Computed values

## NiLaTeO6 (P312)
DFT-r2SCAN results
calculated smallest valence-to-conduction band separation at the same k-point: 0.78 eV

## MgCdS2 (P-4m2)
DFT-HSE06 results
calculated smallest valence-to-conduction band separation at the same k-point: 3.15 eV
calculated band gap with SOC: 3.12 eV
ρ_calc: 3.47 g cm⁻³
energy relative to competing phases: 13 meV per atom

## YSI (Pmmn)
DFT-HSE06 results
calculated smallest valence-to-conduction band separation at the same k-point: 3.46 eV
calculated band gap with SOC: 3.22 eV

## magnesium mercury sulfide (Mg3HgS4) (P-43m)
DFT-HSE06 results
calculated smallest valence-to-conduction band separation at the same k-point: 3.02 eV